Calculated properties

* SiGe [C2], (100) face, H-terminated 7.9 Å slab: PBEsol E_vac − E_VBM 5.05 eV
* FrRuF6 [R-3m], (11-20) face, 8.1 Å thick: r2SCAN E_vac − E_VBM 8.26 eV
* AgInSe2 [Pna21], (010) surface, 8.5 Å film: HSEsol E_vac − E_VBM 6.21 eV
* SnTeS4 [C2/m], 2D sheet, 5-layer stack: HSE06+D3 (remark: doubtful: the cell may not be fully relaxed) E_vac − E_VBM 6.14 eV
* Ba5Bi2O2 [C2/m], (001) face, 15.5 Å thick: r2SCAN E_vac − E_VBM 2.79 eV
* BaCaSn, thin film exposing the (001) face, ~10 Å thick: MVS E_vac − E_VBM 2.46 eV
* RbAuTe [P63/mmc], (11-20) face, 9.4 Å thick: PBEsol E_vac − E_VBM 4.25 eV
* Zn3S2Te [P63mc], (10-10) face, 10.3 Å thick: HSE03+SOC E_vac − E_VBM 4.98 eV
* CaCrO3, thin film exposing the (001) face, t ≈ 8 Å, outermost O atoms replaced with Se: HSE06 E_vac − E_VBM 6.15 eV
* Mn2SnF6 [P-31m], (11-20) face, 11.1 Å thick: PBEsol E_vac − E_VBM 4.81 eV
* NbMo2Se6, 2D sheet: BEEF-vdW E_vac − E_VBM 5.65 eV
* platinum ditelluride [P63mc], 2D sheet, layer count 1: rVV10 E_vac − E_VBM 4.86 eV
* NaCuZrTe3 [Pnma], (001) face, 10.8 Å thick: r2SCAN E_vac − E_VBM 4.75 eV
* HgGeS [P3m1], (11-20) surface, 7.1 Å film: LDA E_vac − E_VBM 5.52 eV
* MgCu2Se2 [R-3m], (11-20) face, 7.8 Å thick: r2SCAN E_vac − E_VBM 5.05 eV
* 4H-cadmium bromide, 2D sheet, 2-layer stack: mTASK E_vac − E_VBM 7.87 eV